Relaxed structures from a DFT study of B on Ga's site next to Fe on Ga's site in GaN (P63mc)

They can include metastable forms and reference structures, such as a clean host or a free molecule. Learned potentials proposed many of the starting structures, and made any amorphous part.

A periodic cell (BFeGa76N78, net moment 5 μB), relaxed in HSE06:
156
Lattice="11.1438 -2.7574 5.1846 -1.592 -8.2721 10.3692 6.3679 -5.5148 -10.3692" pbc="T T T"
N 7.957 -6.435 -8.417
Ga 6.372 -7.362 -7.774
N 4.793 -4.586 -5.871
N 6.374 -7.362 -5.818
N 9.57 -7.348 -5.823
N 12.794 -7.344 -5.815
Ga 6.357 -9.2 -5.169
Ga 9.555 -9.188 -5.186
Ga 4.782 -6.425 -5.203
Ga 7.965 -6.426 -5.203
Ga 11.174 -6.433 -5.187
N 6.345 -9.207 -3.203
N 9.549 -9.191 -3.231
N 12.738 -9.193 -3.227
N 15.927 -9.195 -3.229
N 4.775 -6.428 -3.242
N 7.957 -6.434 -3.242
N 11.15 -6.434 -3.231
N 3.186 -3.671 -3.24
N 6.367 -3.675 -3.238
Ga 15.953 -7.338 -2.663
Ga 7.959 -10.111 -2.593
Ga 11.143 -10.11 -2.591
Ga 14.333 -10.109 -2.592
Ga 6.363 -7.355 -2.599
Ga 9.552 -7.35 -2.599
Ga 12.745 -7.353 -2.595
Ga 4.774 -4.592 -2.595
Ga 7.957 -4.598 -2.592
Ga 4.771 -10.171 -2.539
N 7.969 -10.112 -0.642
N 11.144 -10.111 -0.637
N 14.332 -10.115 -0.634
N 3.21 -7.407 -0.636
N 6.352 -7.373 -0.642
N 9.55 -7.352 -0.642
N 12.74 -7.355 -0.639
N 4.764 -4.588 -0.638
N 7.956 -4.598 -0.634
N 11.141 -4.59 -0.631
N 3.149 -1.798 -0.636
N 6.13 -12.739 -0.55
N 4.759 -10.406 -0.549
B 4.765 -11.959 -0.002
Ga 11.114 -11.951 -0.004
Ga 14.327 -11.956 0.012
Ga 7.873 -11.937 0.003
Ga 3.21 -9.27 0.003
Fe 6.331 -9.256 -0.011
Ga 9.553 -9.19 0
Ga 12.74 -9.196 0
Ga 4.773 -6.437 0.001
Ga 7.951 -6.445 -0.001
Ga 11.145 -6.433 -0.003
Ga 14.338 -6.434 -0.017
Ga 3.17 -3.656 0
Ga 6.363 -3.676 0.002
Ga 1.541 -0.862 0.003
N 4.773 -11.954 1.678
N 7.954 -11.947 1.95
N 9.56 -14.709 1.958
N 11.14 -11.953 1.951
N 14.344 -11.968 1.977
N 3.182 -9.198 1.952
N 6.372 -9.192 1.952
N 9.557 -9.19 1.954
N 12.744 -9.199 1.957
N 1.598 -6.439 1.952
N 4.775 -6.431 1.955
N 7.962 -6.428 1.956
N 11.148 -6.434 1.953
N 3.181 -3.673 1.956
N 6.37 -3.675 1.956
N 9.557 -3.655 1.977
Ga 6.333 -12.851 2.518
Ga 4.775 -10.151 2.514
Ga 9.545 -12.868 2.587
Ga 12.734 -12.87 2.593
Ga 7.965 -10.11 2.588
Ga 11.148 -10.113 2.591
Ga 14.339 -10.123 2.592
Ga 3.188 -7.359 2.592
Ga 9.554 -7.351 2.591
Ga 12.742 -7.357 2.587
Ga 6.368 -7.35 2.588
Ga 1.593 -4.601 2.597
Ga 4.777 -4.592 2.593
Ga 7.967 -4.585 2.597
Ga 11.145 -4.597 2.596
Ga 3.185 -1.832 2.59
Ga 6.382 -1.837 2.598
N 6.352 -12.86 4.495
N 9.553 -12.869 4.541
N 12.734 -12.869 4.544
N 1.586 -10.105 4.549
N 4.778 -10.126 4.493
N 7.965 -10.11 4.541
N 11.15 -10.113 4.545
N 9.555 -7.351 4.546
N 12.745 -7.367 4.544
N 6.376 -7.339 4.545
N 4.787 -4.588 4.549
N 11.148 -4.604 4.546
N 14.557 -15.505 4.638
N 3.184 -7.351 4.55
N 1.591 -4.599 4.558
N 7.997 -4.555 4.553
Ga 12.818 -14.694 5.189
Ga 7.951 -11.955 5.163
Ga 11.145 -11.953 5.183
Ga 4.778 -11.947 5.175
Ga 3.192 -9.198 5.167
Ga 6.365 -9.191 5.159
Ga 9.556 -9.191 5.182
Ga 12.755 -9.215 5.181
Ga 1.584 -6.441 5.198
Ga 4.777 -6.43 5.187
Ga 7.973 -6.413 5.183
Ga 11.152 -6.441 5.184
Ga 6.385 -3.669 5.188
Ga 9.605 -3.625 5.191
N 12.742 -14.703 7.137
N 7.953 -11.955 7.124
N 11.141 -11.951 7.137
N 3.185 -9.193 7.128
N 6.361 -9.191 7.121
N 9.55 -9.194 7.136
N 4.766 -6.436 7.145
N 7.956 -6.432 7.138
N 11.146 -6.441 7.139
N 1.564 -6.443 7.163
Ga 9.548 -12.866 7.777
Ga 12.731 -12.867 7.779
Ga 1.587 -10.1 7.774
Ga 4.775 -10.108 7.776
Ga 7.952 -10.114 7.762
Ga 11.145 -10.112 7.772
Ga 3.168 -7.356 7.779
Ga 6.364 -7.355 7.776
Ga 9.549 -7.354 7.773
Ga -0.051 -7.328 7.83
N 4.768 -10.104 9.735
N 7.951 -10.113 9.718
N 11.143 -10.11 9.724
N 6.353 -7.355 9.739
N 9.546 -7.354 9.726
N 3.124 -7.347 9.736
Ga 7.956 -11.942 10.382
Ga 11.141 -11.939 10.383
Ga 3.17 -9.186 10.372
Ga 6.37 -9.196 10.382
Ga 9.546 -9.195 10.35
N 11.138 -11.926 12.347
N 6.392 -9.201 12.347
N 9.549 -9.196 12.286
Ga 8.006 -10.087 13.016

A periodic cell (BFeGa76N78, charge +1, net moment 4 μB), relaxed in HSE06:
156
Lattice="11.1438 -2.7574 5.1846 -1.592 -8.2721 10.3692 6.3679 -5.5148 -10.3692" pbc="T T T"
N 7.888 -6.167 -8.279
Ga 6.329 -7.352 -7.749
N 6.348 -7.369 -5.811
N 12.747 -7.353 -5.822
N 9.552 -7.343 -5.816
N 4.754 -4.607 -5.81
Ga 6.36 -9.209 -5.175
Ga 4.758 -6.446 -5.166
Ga 7.946 -6.447 -5.221
Ga 11.155 -6.439 -5.185
N 7.957 -6.422 -3.269
N 6.375 -3.69 -3.267
N 6.358 -9.194 -3.221
N 9.554 -9.181 -3.239
N 12.736 -9.189 -3.231
N 15.899 -9.207 -3.222
N 4.769 -6.434 -3.22
N 11.159 -6.433 -3.237
N 3.183 -3.663 -3.214
Ga 4.778 -10.128 -2.568
Ga 7.965 -10.1 -2.609
Ga 11.142 -10.106 -2.599
Ga 14.308 -10.126 -2.584
Ga 12.746 -7.354 -2.588
Ga 15.91 -7.395 -2.564
Ga 6.368 -7.35 -2.6
Ga 9.555 -7.342 -2.61
Ga 4.774 -4.592 -2.594
Ga 7.96 -4.596 -2.601
N 7.97 -10.087 -0.658
N 9.553 -7.337 -0.654
N 11.137 -4.586 -0.66
N 6.403 -12.847 -0.644
N 4.787 -10.152 -0.593
N 11.146 -10.105 -0.643
N 14.32 -10.12 -0.63
N 3.188 -7.368 -0.626
N 6.366 -7.349 -0.644
N 12.734 -7.349 -0.634
N 4.767 -4.583 -0.637
N 7.959 -4.592 -0.649
N 3.154 -1.806 -0.594
Ga 7.995 -11.926 -0.062
Ga 14.33 -11.958 0.009
Ga 11.156 -11.944 -0.024
Ga 3.195 -9.21 0.014
Ga 6.373 -9.188 -0.008
Ga 9.561 -9.173 -0.015
Ga 12.735 -9.188 0.003
Ga 4.773 -6.427 -0.003
Ga 7.959 -6.43 -0.006
Ga 11.142 -6.42 -0.006
Ga 14.315 -6.427 0.016
Ga 3.175 -3.657 0.01
Ga 6.366 -3.676 -0.003
Ga 9.552 -3.677 0.003
Ga 4.831 -11.993 0.058
Ga 1.581 -0.85 0.06
N 9.55 -14.706 1.947
N 11.153 -11.938 1.945
N 8.173 -11.847 1.883
N 6.369 -9.199 1.949
N 9.574 -9.159 1.943
N 7.957 -6.432 1.949
N 14.331 -11.958 1.969
N 3.231 -9.251 1.97
N 12.743 -9.186 1.959
N 1.607 -6.441 1.959
N 4.767 -6.419 1.952
N 11.151 -6.414 1.957
N 6.364 -3.676 1.951
N 9.553 -3.676 1.964
N 3.154 -3.608 1.967
N 4.988 -12.145 2.088
Fe 9.577 -12.854 2.566
Ga 12.746 -12.883 2.602
Ga 4.836 -10.178 2.622
Ga 11.15 -10.089 2.592
Ga 14.327 -10.117 2.605
Ga 7.98 -10.044 2.586
Ga 3.2 -7.379 2.592
Ga 6.36 -7.343 2.587
Ga 9.56 -7.326 2.592
Ga 12.737 -7.346 2.599
Ga 1.597 -4.593 2.599
Ga 4.757 -4.569 2.588
Ga 7.955 -4.595 2.591
Ga 11.153 -4.581 2.611
Ga 3.156 -1.752 2.619
Ga 6.37 -1.844 2.592
B 5.954 -13.114 2.769
N 6.275 -12.924 4.256
N 9.549 -12.876 4.529
N 1.589 -10.112 4.55
N 7.951 -10.112 4.526
N 11.145 -10.111 4.543
N 3.189 -7.362 4.546
N 6.369 -7.354 4.539
N 9.557 -7.348 4.548
N 4.774 -4.59 4.541
N 7.96 -4.597 4.546
N 14.36 -15.623 4.582
N 12.737 -12.872 4.552
N 4.779 -10.122 4.556
N 12.738 -7.352 4.555
N 1.591 -4.596 4.55
N 11.163 -4.573 4.583
Ga 7.924 -11.969 5.069
Ga 12.749 -14.71 5.188
Ga 4.759 -11.96 5.15
Ga 11.145 -11.946 5.183
Ga 3.179 -9.197 5.187
Ga 6.366 -9.187 5.185
Ga 9.555 -9.193 5.181
Ga 12.741 -9.194 5.189
Ga 1.596 -6.438 5.178
Ga 4.778 -6.431 5.177
Ga 7.96 -6.436 5.183
Ga 11.151 -6.427 5.189
Ga 3.184 -3.676 5.179
Ga 6.368 -3.678 5.184
Ga 9.545 -3.683 5.193
N 12.772 -14.713 7.144
N 7.935 -11.965 7.05
N 11.154 -11.952 7.134
N 3.18 -9.2 7.142
N 6.367 -9.194 7.132
N 9.556 -9.194 7.132
N 1.6 -6.43 7.134
N 4.785 -6.431 7.131
N 7.961 -6.441 7.137
N 11.156 -6.414 7.145
Ga 9.542 -12.862 7.746
Ga 7.958 -10.126 7.748
Ga 12.746 -12.874 7.784
Ga 1.58 -10.097 7.799
Ga 4.778 -10.119 7.762
Ga 11.15 -10.112 7.776
Ga 3.196 -7.355 7.757
Ga 6.371 -7.359 7.775
Ga 9.552 -7.355 7.777
Ga 0.008 -7.347 7.764
N 4.775 -10.114 9.72
N 7.96 -10.121 9.71
N 11.146 -10.11 9.729
N 3.206 -7.354 9.709
N 6.374 -7.36 9.732
N 9.549 -7.361 9.73
Ga 11.138 -11.948 10.364
Ga 3.19 -9.189 10.36
Ga 6.372 -9.201 10.362
Ga 9.548 -9.2 10.363
N 11.143 -11.941 12.323
N 6.373 -9.2 12.325
N 9.552 -9.196 12.323
Ga 7.97 -10.112 12.979

A periodic cell (BFeGa76N78, net moment 5 μB), relaxed in HSE06:
156
Lattice="11.1438 -2.7574 5.1846 -1.592 -8.2721 10.3692 6.3679 -5.5148 -10.3692" pbc="T T T"
N 7.954 -6.163 -8.326
Ga 6.395 -7.28 -7.771
N 12.749 -7.354 -5.818
N 6.368 -7.348 -5.821
N 9.555 -7.345 -5.824
N 4.779 -4.6 -5.821
Ga 7.961 -6.393 -5.256
Ga 6.37 -9.187 -5.182
Ga 9.546 -9.184 -5.184
Ga 4.773 -6.436 -5.182
Ga 11.153 -6.439 -5.185
N 7.965 -6.414 -3.279
N 6.384 -3.686 -3.279
N 6.366 -9.194 -3.222
N 9.545 -9.192 -3.226
N 12.74 -9.192 -3.228
N 15.919 -9.194 -3.229
N 4.771 -6.435 -3.229
N 11.163 -6.44 -3.231
N 3.183 -3.672 -3.225
Ga 4.774 -10.12 -2.579
Ga 7.957 -10.121 -2.579
Ga 11.142 -10.105 -2.59
Ga 14.332 -10.11 -2.588
Ga 12.765 -7.353 -2.59
Ga 15.995 -7.369 -2.585
Ga 6.377 -7.345 -2.611
Ga 9.552 -7.347 -2.609
Ga 4.784 -4.591 -2.609
Ga 7.964 -4.593 -2.602
N 6.365 -12.87 -0.675
N 6.371 -7.35 -0.65
N 11.138 -4.597 -0.654
N 4.781 -10.136 -0.614
N 7.952 -10.136 -0.614
N 11.141 -10.109 -0.635
N 14.325 -10.113 -0.633
N 3.188 -7.361 -0.633
N 9.547 -7.359 -0.646
N 12.741 -7.352 -0.635
N 4.774 -4.585 -0.646
N 7.961 -4.595 -0.646
N 3.164 -1.819 -0.615
Ga 14.326 -11.952 0.006
Ga 11.134 -11.948 0.004
Ga 3.191 -9.204 0.004
Ga 6.366 -9.188 -0.001
Ga 9.541 -9.202 0.002
Ga 12.733 -9.192 0.003
Ga 4.777 -6.428 -0.008
Ga 7.96 -6.434 -0.004
Ga 11.141 -6.436 -0.006
Ga 14.334 -6.433 0.002
Ga 3.179 -3.663 0.002
Ga 6.368 -3.676 -0.002
Ga 4.823 -11.977 0.055
Ga 7.905 -11.977 0.054
Ga 1.589 -0.865 0.054
N 9.558 -14.718 1.949
N 4.996 -12.083 2.045
N 7.694 -12.08 2.044
N 11.112 -11.952 1.957
N 14.322 -11.956 1.963
N 3.218 -9.231 1.96
N 6.361 -9.183 1.951
N 9.514 -9.237 1.959
N 12.728 -9.195 1.959
N 1.604 -6.434 1.957
N 4.77 -6.417 1.95
N 7.958 -6.438 1.951
N 11.133 -6.444 1.956
N 6.368 -3.678 1.953
N 9.555 -3.676 1.961
N 3.163 -3.622 1.959
B 6.355 -12.86 2.591
Fe 9.473 -12.872 2.584
Ga 12.718 -12.872 2.593
Ga 4.824 -10.17 2.596
Ga 7.901 -10.168 2.594
Ga 11.131 -10.116 2.595
Ga 14.324 -10.115 2.596
Ga 3.198 -7.371 2.589
Ga 9.539 -7.377 2.592
Ga 12.734 -7.355 2.594
Ga 6.361 -7.346 2.592
Ga 1.596 -4.584 2.594
Ga 4.76 -4.571 2.591
Ga 7.961 -4.599 2.592
Ga 11.147 -4.599 2.605
Ga 3.153 -1.759 2.597
Ga 6.372 -1.841 2.596
N 6.363 -12.865 4.271
N 9.551 -12.873 4.546
N 12.736 -12.87 4.548
N 1.594 -10.111 4.547
N 4.78 -10.111 4.546
N 7.955 -10.108 4.543
N 11.145 -10.111 4.549
N 3.188 -7.358 4.545
N 9.557 -7.352 4.548
N 12.738 -7.353 4.549
N 6.366 -7.346 4.547
N 1.592 -4.594 4.547
N 4.772 -4.589 4.548
N 7.964 -4.595 4.547
N 14.353 -15.619 4.57
N 11.162 -4.582 4.57
Ga 4.807 -11.967 5.114
Ga 7.925 -11.966 5.105
Ga 12.753 -14.707 5.191
Ga 11.144 -11.95 5.181
Ga 3.186 -9.195 5.187
Ga 6.367 -9.186 5.182
Ga 9.551 -9.194 5.18
Ga 12.739 -9.193 5.186
Ga 1.595 -6.435 5.18
Ga 4.772 -6.43 5.188
Ga 7.962 -6.433 5.185
Ga 11.15 -6.425 5.189
Ga 6.37 -3.678 5.186
Ga 9.554 -3.677 5.189
N 12.792 -14.715 7.146
N 7.95 -11.955 7.084
N 11.155 -11.952 7.138
N 3.18 -9.191 7.148
N 6.369 -9.187 7.135
N 9.561 -9.18 7.136
N 1.592 -6.436 7.133
N 4.771 -6.434 7.147
N 7.962 -6.432 7.14
N 11.165 -6.385 7.145
Ga 9.548 -12.866 7.753
Ga 12.751 -12.875 7.779
Ga 1.582 -10.105 7.789
Ga 4.779 -10.119 7.757
Ga 7.963 -10.114 7.754
Ga 11.151 -10.109 7.774
Ga -0.004 -7.357 7.758
Ga 6.368 -7.351 7.78
Ga 3.175 -7.35 7.793
Ga 9.566 -7.331 7.775
N 4.776 -10.113 9.718
N 7.961 -10.115 9.715
N 11.145 -10.112 9.728
N 6.362 -7.354 9.736
N 9.554 -7.348 9.73
N 3.159 -7.344 9.759
Ga 11.141 -11.954 10.36
Ga 7.962 -11.948 10.37
Ga 3.186 -9.195 10.366
Ga 6.37 -9.197 10.364
Ga 9.55 -9.19 10.358
N 11.138 -11.956 12.314
N 6.372 -9.197 12.324
N 9.549 -9.191 12.313
Ga 7.969 -10.107 12.975

A periodic cell (BFeGa76N78, charge -1, net moment 4 μB), relaxed in HSE06:
156
Lattice="11.1438 -2.7574 5.1846 -1.592 -8.2721 10.3692 6.3679 -5.5148 -10.3692" pbc="T T T"
N 7.955 -6.433 -8.419
Ga 6.373 -7.361 -7.774
N 4.792 -4.589 -5.871
N 6.376 -7.363 -5.821
N 9.569 -7.345 -5.83
N 12.789 -7.346 -5.817
Ga 6.359 -9.199 -5.157
Ga 4.785 -6.427 -5.201
Ga 7.966 -6.423 -5.205
Ga 11.171 -6.432 -5.189
N 7.964 -6.431 -3.25
N 6.346 -9.207 -3.2
N 9.557 -9.186 -3.246
N 12.74 -9.193 -3.228
N 15.927 -9.198 -3.227
N 4.775 -6.427 -3.247
N 11.152 -6.433 -3.233
N 3.186 -3.671 -3.24
N 6.368 -3.679 -3.234
Ga 15.955 -7.336 -2.665
Ga 7.967 -10.114 -2.587
Ga 11.141 -10.107 -2.588
Ga 14.333 -10.11 -2.589
Ga 6.367 -7.351 -2.579
Ga 9.551 -7.352 -2.598
Ga 12.745 -7.353 -2.596
Ga 4.774 -4.596 -2.59
Ga 7.96 -4.6 -2.588
Ga 4.775 -10.179 -2.511
N 8.022 -10.138 -0.683
N 6.373 -7.291 -0.658
N 6.127 -12.744 -0.556
N 4.701 -10.465 -0.563
N 11.158 -10.109 -0.637
N 14.337 -10.117 -0.634
N 3.217 -7.415 -0.634
N 12.744 -7.355 -0.639
N 9.558 -7.349 -0.643
N 4.757 -4.576 -0.636
N 7.969 -4.58 -0.633
N 11.144 -4.589 -0.631
N 3.146 -1.797 -0.635
B 4.743 -11.953 -0.018
Ga 14.33 -11.957 0.016
Ga 7.872 -11.911 -0.008
Ga 11.111 -11.949 -0.008
Ga 3.229 -9.291 -0.001
Fe 6.304 -9.245 -0.029
Ga 9.538 -9.202 -0.01
Ga 12.744 -9.197 0.002
Ga 4.792 -6.44 -0.006
Ga 7.951 -6.438 -0.003
Ga 11.145 -6.436 -0.004
Ga 14.34 -6.434 -0.017
Ga 3.169 -3.654 -0.001
Ga 6.365 -3.677 -0.002
Ga 1.539 -0.854 -0.001
N 4.764 -11.956 1.682
N 11.14 -11.953 1.949
N 7.951 -11.942 1.946
N 1.599 -6.439 1.95
N 9.56 -14.707 1.956
N 14.347 -11.971 1.976
N 3.177 -9.199 1.952
N 6.358 -9.182 2.029
N 9.556 -9.191 1.952
N 12.747 -9.201 1.959
N 4.774 -6.425 1.954
N 7.964 -6.424 1.961
N 11.15 -6.436 1.953
N 3.18 -3.67 1.956
N 6.371 -3.673 1.955
N 9.559 -3.656 1.976
Ga 6.329 -12.842 2.51
Ga 4.785 -10.14 2.515
Ga 9.539 -12.862 2.58
Ga 12.735 -12.868 2.595
Ga 7.942 -10.094 2.578
Ga 11.143 -10.112 2.587
Ga 14.346 -10.128 2.595
Ga 3.194 -7.362 2.585
Ga 6.365 -7.36 2.591
Ga 9.55 -7.354 2.587
Ga 12.743 -7.359 2.587
Ga 1.594 -4.602 2.596
Ga 4.777 -4.593 2.588
Ga 7.967 -4.588 2.596
Ga 11.145 -4.599 2.595
Ga 3.184 -1.828 2.586
Ga 6.381 -1.836 2.596
N 6.351 -12.859 4.492
N 9.55 -12.869 4.538
N 12.724 -12.872 4.544
N 1.585 -10.105 4.548
N 4.769 -10.131 4.509
N 7.97 -10.112 4.549
N 11.153 -10.114 4.544
N 3.186 -7.352 4.547
N 9.556 -7.352 4.546
N 12.746 -7.371 4.544
N 4.786 -4.587 4.546
N 11.148 -4.609 4.546
N 14.538 -15.533 4.636
N 6.374 -7.33 4.559
N 1.59 -4.598 4.555
N 7.993 -4.56 4.554
Ga 6.363 -9.191 5.147
Ga 12.816 -14.697 5.185
Ga 7.95 -11.952 5.16
Ga 11.144 -11.954 5.18
Ga 4.777 -11.948 5.178
Ga 3.192 -9.198 5.169
Ga 9.556 -9.194 5.18
Ga 12.764 -9.223 5.178
Ga 1.586 -6.443 5.194
Ga 4.776 -6.428 5.189
Ga 7.971 -6.416 5.184
Ga 11.153 -6.444 5.182
Ga 3.188 -3.671 5.179
Ga 6.383 -3.67 5.187
Ga 9.601 -3.635 5.192
N 12.741 -14.705 7.136
N 7.955 -11.955 7.124
N 11.139 -11.951 7.136
N 3.184 -9.193 7.131
N 6.361 -9.191 7.12
N 9.552 -9.192 7.136
N 1.565 -6.451 7.148
N 4.764 -6.434 7.147
N 7.958 -6.433 7.141
N 11.147 -6.441 7.137
Ga 9.548 -12.866 7.777
Ga 12.734 -12.866 7.775
Ga 1.587 -10.101 7.775
Ga 4.776 -10.109 7.774
Ga 7.952 -10.113 7.759
Ga 11.147 -10.112 7.768
Ga 3.163 -7.354 7.782
Ga 6.362 -7.355 7.775
Ga 9.551 -7.353 7.775
Ga -0.049 -7.326 7.829
N 4.77 -10.104 9.734
N 7.956 -10.107 9.715
N 11.144 -10.111 9.719
N 3.129 -7.356 9.736
N 6.356 -7.354 9.738
N 9.55 -7.352 9.725
Ga 7.961 -11.935 10.381
Ga 11.142 -11.938 10.382
Ga 3.17 -9.185 10.369
Ga 6.371 -9.195 10.38
Ga 9.55 -9.192 10.351
N 11.138 -11.929 12.344
N 6.392 -9.201 12.345
N 9.549 -9.201 12.28
Ga 8.008 -10.088 13.017
